Simulation summary

Q: What does r²SCAN give for Zn4Ru (space group I4/m)?
A: The bulk modulus B is 136 GPa.

Q: What does r²SCAN+rVV10 give for Sn2TlSe3 (space group Immm)?
A: The bulk modulus B is 51 GPa.

Q: What does r²SCAN give for WGd6O12 (space group R-3)?
A: The bulk modulus B is 150 GPa.

Task: estimate the r²SCAN+U result for Mn5MgO8 (space group I-4m2).
Answer: bulk modulus B 143 GPa

Task: estimate the r²SCAN result for Pd7Mo (space group I4/mmm).
Answer: bulk modulus B 199 GPa

Q: What does r²SCAN+rVV10 give for ZnBaO2 (space group Cmcm)?
A: The bulk modulus B is 105 GPa.

Q: What does r²SCAN+rVV10 give for Sc3GeTe2 (space group P-3m1)?
A: The bulk modulus B is 71 GPa.

Q: What does r²SCAN+rVV10 give for CaGeN (space group P4/nmm)?
A: The bulk modulus B is 93 GPa.